m-zirconia, substitutional Be on the Zr site (Be_Zr), charge 0, atom: Zr with 7 O at 2.04 to 2.29 Å and 1 Be at 2.79 Å, 2.8 Å from the defect by r2SCAN ΔSCF (remark: such values missed their lab check, which had only other elements; metastable, as the same atoms form a lower defect) → Zr 3d XPS chemical shift relative to the defect-free host -0.04 eV, initial-state contribution to the Zr 3d core-level shift relative to the perfect crystal -0.06 eV, final-state relaxation contribution to the Zr 3d BE shift from the perfect-lattice value 0.02 eV
ZrO2 on Al2O3 (both amorphous), Zr atom (bonded to 6 O at 2.07 to 2.61 Å; 2.2 Å from the defect's centre; 1.6 Å into the amorphous ZrO2 from the interface) at an O vacancy (charge +1; spin moment 1 μB; 1.8 Å into the amorphous ZrO2 from the interface) in a stack by HSE06 ΔSCF (remark: atoms' shifts narrowly missed their lab check; one small model of the interface; the mean of any spin-split line) → Zr 3d core-level shift (CLS) referenced to the same atom in the defect-free cell -1.20 eV
orthorhombic Hf0.5Zr0.5O2(100) on amorphous SiO2, Zr atom (bonded to 1 N at 1.95 Å and 6 O at 2.12 to 2.37 Å; bonded to the added N; 1.5 Å into the orthorhombic Hf0.5Zr0.5O2 from the interface) at an O vacancy with added N (charge -1; 0.8 Å into the orthorhombic Hf0.5Zr0.5O2 from the interface) in a stack by PBEsol ΔSCF on HSE06 geometries (remark: atoms' shifts narrowly missed their lab check; one small model of the interface; the alloy is an ordered stand-in) → Zr 3d core-level shift vs. the average line in pristine orthorhombic Hf0.5Zr0.5O2 -1.23 eV, Zr 3d shift, initial-state part, relative to the mean line inside the defect-free orthorhombic Hf0.5Zr0.5O2 -1.14 eV, final-state relaxation contribution to the Zr 3d binding energy shift relative to the average for atoms inside pristine orthorhombic Hf0.5Zr0.5O2 -0.09 eV